First-principles data

Crystal	Symmetry	System	Theory	Remark	Result
MgY₂Te₄ (magnesium yttrium telluride)	P6̄m2	neutral Te vacancy (4-fold site), relative to the pure elements, supercell of 28 atoms	PET-OMat-S (machine-learned potential)	-	formation energy E_f 3.51 eV
TiTaC₂ (titanium tantalum carbide)	R3̄m	neutral Ti on the Ta site, calculated in a cell of 28 atoms	PBE	-	mean density of states in a window of roughly ±0.4 eV centred on EF 0.280 states/eV per atom
TiTaRu₂ intermetallic	P4/mmm	-	RPBE	doubtful: it includes the strain energy of another functional's geometry	heat of formation -0.51 eV atom⁻¹
ordered Ge₁.₅Si₃.₅C	Cm	-	LAK	-	mean density of states in a window of roughly ±0.4 eV centred on EF 0.037 states/eV per atom